DFT results

Ni2ZnAl2 (P4/mbm), Li substituting for Zn, 12.5% Li
functional: DFT (r2SCAN)
lattice parameter a: 6.713 angstrom
cell length c: 2.825 angstrom
⟨dNN⟩ (dopant site, 14-fold coordination): 2.820 angstrom
ΔV_atom/V_atom: 0.000 %